Calculated properties

Crystal & Space group & System & Theory & Result \\
\hline
Mg2Rh5ZnB2 & P4/mbm & - & r2SCAN & lattice constant a 9.325 Å; lattice constant c 2.910 Å \\
Be1 Ge2 N4 Zn1 & I-4, #82 & - & r2SCAN & lattice constant a 4.352 Å; lattice constant c 8.648 Å \\
Au1 Fe1 Pd2 & P4/mmm, #123 & - & PBEsol & lattice constant a 2.767 Å; lattice constant c 7.581 Å \\
Rh1 Ta5 & P4/mmm, #123 & Nb$_{Ta}$ center (site 2 of 3), 1/20 substitution & r2SCAN & lattice constant a 3.256 Å; lattice constant c 9.760 Å; mean distance from the doped site to its 14 nearest neighbours 3.002 Å; change in volume per atom 0.048 % \\